Simulation summary

Task: estimate the ωB97M-V/C-PCM//B3LYP-D4 result for the aqueous cleavage of the Si-Cl bond of Si(OSiH3)(OH)2-Cl (a cluster model of SiO2 with leftover Cl) by HF (3 additional explicit water molecules, 1 M etchant, associative mechanism) (remark: this method missed its lab check; the change with temperature is unreliable).
Answer: log10 of the per-bond transition state theory rate in s⁻¹ at 80 °C in 1 M etchant 4.3

Task: estimate the one-shot HSE06 on r2SCAN+rVV10 orbitals and geometries result for a free-standing (112) film of 3 cation layers cut from tetragonal (P42/nmc) Hf0.5Zr0.5O2 (indexed on a 3.6 × 3.6 × 5.2 Å cell, Hf and Zr in alternate planes, bare, held to its symmetry) (remark: not checked against measurements).
Answer: E_rel of the parent crystal (reference: bulk monoclinic P21/c) 125.9 meV per cation

Q: What does r2SCAN+rVV10 give for HCl-covered rutile SnO2(110) (1.6 HCl/nm², initially bare) (surface unit cell of 1.29 nm²) (remark: from a provisional projection; sensitive to the slab's thickness)?
A: The mean ICOHP of the intact O–Sn back bonds before modification, for surface O bonded to 1 H of the added atoms is -6.07 eV and the mean ICOHP per intact O–Sn back bond in the modified surface, surface O carrying 1 added H is -4.16 eV.

Task: estimate the RPBE//rev-vdW-DF2 result for the reaction Al(CH3)2(Cp)* → Al(CH3)(Cp)* + CH3* on Al/Sc-terminated Al3Sc(111) (remark: this method puts whole depositions too far uphill).
Answer: reaction energy with each species adsorbed separately -0.07 eV

Q: What does HSE06 give for C replacing O (C_O) in c-indium(III) oxide (q = -1, 1 unpaired spin)?
A: The nearest-neighbor C–In distance is 2.12 Å, the spring constant for stretching between carbon and the closest indium atom is 11.3 eV/Å², the interatomic distance r_C–In (2nd nearest In) is 2.16 Å, the C–In stretching force constant for the 2nd nearest In atom is 9.7 eV/Å², the C–In distance (3rd nearest In atom) is 2.16 Å and the C–In bond-stretching force constant k (3rd closest In atom) is 9.0 eV/Å².

Q: What does optB88-vdW//r2SCAN+rVV10 give for the reaction RuCp2 → C10H9Ru* + H* (by C-H scission; RuCp2 = bis(cyclopentadienyl)ruthenium) at a full inhibitor layer of ethanol (bound by EtOH → C2H5O* + ½ H2; 5.7 per nm²), less one molecule per cell, on bare ruthenium(0001) (1.57 nm² surface unit cell) (remark: not checked against measurements; the inhibitors move aside, over an unknown barrier; the top may be a constrained point on the way into the layer)?
A: The energy of the transition state with respect to the separated reactants is -0.37 eV and the shift of the transition-state energy by the inhibitor, inhibited less uninhibited surface, each at its best site is 1.19 eV.

Task: estimate the r2SCAN on HSE06 geometries result for the complex formed by B replacing Si and N replacing O (B_Si–N_O) in low quartz (silicon dioxide) (charge state 0, total spin 1, approximate point group C1) (remark: the ground state is unsure; HSE06, which gave the structure, may spread the hole too far).
Answer: total spin-up minus spin-down population of the B atoms -0.02 electrons, total spin-up minus spin-down population of the N atoms 1.70 electrons, total spin-up minus spin-down population of the O atoms 0.31 electrons and total spin-up minus spin-down population of the Si atoms 0.01 electrons

Q: What does r2SCAN+rVV10 give for wurtzite AlN with Mg on 8.33% of the cation sites and Zr on 8.33% of the cation sites (stress-free, one quasi-random Al40Mg4Zr4N48 cell)?
A: The average Born effective charge of N perpendicular to the c axis is -2.61 e and the mean Born effective charge of nitrogen parallel to the c axis is -2.80 e.